According to r²SCAN+rVV10, Mn2CuSb2 in P-6m2 has a ρ_calc of 7.25 g/cm³, an E_compound − E_competing phases of 144 meV per atom, a crystal binding energy relative to isolated atoms of 3.38 eV atom⁻¹ and a total density of states (TDOS) at EF of 0.41 per eV per atom.
At the r²SCAN+U level, RbCrF4 in P4/mmm shows a ρ_calc of 3.77 g/cm³ and an E_compound − E_competing phases of 9 meV per atom.
At the r²SCAN+rVV10 level, As2PtSi2 in C2 shows a ρ_calc of 7.35 g/cm³, an E_compound − E_competing phases of 36 meV per atom and a crystal binding energy relative to isolated atoms of 4.75 eV atom⁻¹.
According to DFT (r2SCAN), AlCaF5 in P21/c has a ρ_calc of 2.99 g/cm³, an E_compound − E_competing phases of 7 meV per atom and a crystal binding energy relative to isolated atoms of 5.46 eV atom⁻¹.